Calculated properties

triclinic TcMo₁₆Zn₆NaO₅₆ (P1) by r²SCAN => density 3.36 g/cm³, energy above competing phases 72 meV/atom, cohesive energy 5.27 eV/atom
Zn35PtTe36 (Pmm2) by r2SCAN+rVV10 => volume 28.1 Å³/atom